{"formula": "NaCl₃", "sg": "No. 7", "xc": "r2SCAN", "ρ_calc [g/cm^3]": 1.93, "ΔE vs. competing phases [meV per atom]": 60, "cohesion energy [eV/atom]": 2.29}
{"formula": "Mo5P3S2", "sg": "P-6m2", "xc": "PBE", "ρ_calc [g/cm^3]": 7.26, "ΔE vs. competing phases [meV per atom]": 152, "cohesion energy [eV/atom]": 5.34, "Fermi-level density of states [per eV per atom]": 0.42}